Task: estimate the PET-OMAD-S (machine-learned potential) result for TiTaN2 (titanium tantalum nitride) in P4/mmm, No. 123.
Answer: ΔE (vs. R-3m phase) 6.77 meV/atom

Task: estimate the LAK result for HfSnO4 (hafnium tin oxide) in I41/a, No. 88 (remark: doubtful: it includes the strain energy of another functional's geometry).
Answer: ΔE (vs. R-3m phase) -111.8 meV/atom

Q: What does GGA-PBE give for ordered InP0.5As0.5 in R3m, No. 160?
A: The ΔE (vs. R-3m phase) is -214.7 meV/atom.

Q: What does SevenNet-l3i5 (machine-learned potential) give for ordered Mg0.75Zn0.25O in P4/mmm, No. 123?
A: The ΔE (vs. R-3m phase) is -2.45 meV/atom.

Task: estimate the GGA-PBEsol result for rock-salt magnesium oxide.
Answer: ΔE (vs. R-3m phase) -60.26 meV/atom

Q: What does LDA (VWN) give for NaBiS2 (sodium bismuth sulfide) in I41/amd, No. 141 (remark: doubtful: it includes the strain energy of another functional's geometry)?
A: The ΔE (vs. R-3m phase) is 16.26 meV/atom.

Q: What does r²SCAN+D3(BJ) give for ScHO2 in P21/m, No. 11?
A: The ΔE (vs. R-3m phase) is -37.34 meV/atom.

Q: What does GFN1-xTB (tight binding) give for 4H hexagonal silver?
A: The ΔE (vs. R-3m phase) is 0.40 meV/atom.

Task: estimate the PET-OMAD-S (machine-learned potential) result for cubic diamond (carbon) (remark: doubtful: it includes the strain energy of another functional's geometry).
Answer: ΔE (vs. R-3m phase) 8.92 meV/atom

Q: What does SCAN give for the Au-Ag compound AuAg in R-3m, No. 166 (starting from the CuPt-type structure) (remark: doubtful: it includes the strain energy of another functional's geometry)?
A: The ΔE (vs. R-3m phase) is -24.26 meV/atom.

Q: What does rev-vdW-DF2 give for GeSb2Te4 (GST124) in I-4m2, No. 119?
A: The ΔE (vs. R-3m phase) is 3.02 meV/atom.

Task: estimate the GGA-PBEsol result for SnGe in F-43m (remark: doubtful: it includes the strain energy of another functional's geometry).
Answer: ΔE (vs. R-3m phase) -62.42 meV/atom

Q: What does GFN1-xTB (tight binding) give for 3R-tungsten disulfide in R3m, No. 160 (remark: doubtful: it relaxed to a cell whose proportions differ from the given one's by over 8%)?
A: The ΔE (vs. R-3m phase) is -266.4 meV/atom.

Q: What does DFT-LDA give for ScAlN2 in Pna21 (remark: doubtful: it relaxed to a cell whose proportions differ from the given one's by over 8%)?
A: The ΔE (vs. R-3m phase) is 65.70 meV/atom.

Task: estimate the PET-MAD-S 1.6 (machine-learned potential) result for ordered Hf0.5Zr0.5Se2 in P21/c, No. 14.
Answer: ΔE (vs. R-3m phase) -217.8 meV/atom

Task: estimate the r²SCAN result for the Au-Ag compound AuAg3 in P63/mmc, No. 194 (remark: doubtful: it includes the strain energy of another functional's geometry).
Answer: ΔE (vs. R-3m phase) -20.35 meV/atom